{"compound": "V₁₂Cu₃Ni", "space_group": "I4/mmm", "method": "GGA-PBEsol", "lowest optical-branch frequency at the BZ center (negative for an imaginary mode) [cm-1]": 39.78}
{"compound": "KB₂BiO₆", "space_group": "R3̄", "method": "SevenNet-0 (machine-learned potential)", "lowest optical-branch frequency at the BZ center (negative for an imaginary mode) [cm-1]": 97.77}